First-principles data

Compound, Space group, Case, Functional, Remark, Specific surface energy [J m-2]
chalcopyrite-type BeP2Si(1 1 0) surface, -, -, r2SCAN, -, 1.21
ZrTi3Mn6Si2, P3m1, (10-10) surface, r2SCAN, -, 2.10
Na2SrGe (sodium strontium germanide), "Fm-3m, #225", (1 0 0) surface, r2SCAN, perhaps lowered by a distortion, 0.55
intermetallic HfTiFe3Ga(11-20) surface, "R3m, #160", -, r2SCAN, -, 2.32
SrMn3O4 (strontium manganese oxide), "P-43m, #215", (2 1 1) surface, r2SCAN, -, 0.84
F6KP(12-32) surface, "R-3, #148", -, r2SCAN, -, 0.21
TaNb4Fe4P4 (tantalum niobium iron phosphide), "I4/m, #87", (0 0 1) surface, r2SCAN, -, 2.42
BaSm2MnHPO2F2, R3m, (01-18) surface, r2SCAN, -, 0.80
Bi3ScMo2O12 (bismuth scandium molybdenum oxide), "C2/c, #15", (1 1 0) surface, r2SCAN, -, 0.48
La5Rh3Se2 (lanthanum rhodium selenide), "R-3m, #166", (01-18) surface, r2SCAN, -, 0.79
intermetallic Mn2RhPt(2 1 3) surface, "I4/mmm, #139", -, r2SCAN, -, 2.14
NiPd2CuAu4, P4/mmm, (112) surface, PBEsol, -, 1.33
Cs6Ti7Te14 (cesium titanium telluride), "R-3, #148", (2-1-13) surface, r2SCAN, perhaps lowered by a distortion, 0.19
BaSr3Ag4Bi4, P2/m, (112) surface, r2SCAN+rVV10, -, 0.74
As2S2Te(0 1 0) surface, "Cmc21, #36", -, r2SCAN+rVV10, -, 0.25
CaSn3Se4, Pm-3m, (210) surface, r2SCAN+rVV10, -, 0.48